* ordered MoS0.5Se1.5 (space group Pm): r2SCAN+rVV10 ΔHf -0.71 eV atom⁻¹
* BaSr4Ca (space group P4/mmm), (110) facet, thickness t = 6.7 Å: PBEsol (remark: doubtful: the cells may differ in a second way, such as a distortion that only some of them made, so their differences needn't come from the stated change) density of electronic states g(E) within roughly 0.2 eV on either side of the Fermi level 1.419 states/eV per atom
* Zr3RhNi2Ga3 (space group P-62m), (10-10) facet, thickness t = 12.0 Å: PBEsol E_vac − EF 4.02 eV
* Ca3LaGe2 (space group Pmc2_1): PET-MAD-S 1.6 (machine-learned potential) (remark: without LO-TO splitting) highest Γ-point phonon frequency 217 1/cm